DFT results

DFT (r2SCAN) run on Ru (P63/mmc), B migration by the interstitial mechanism, at the highest saddle for diffusion along [001], B next to 3 Ru finished: closest B-Ru contact = 1.88 Å, distance from B to the nearest ideal Ru lattice site = 1.56 Å, B hop length = 2.13 Å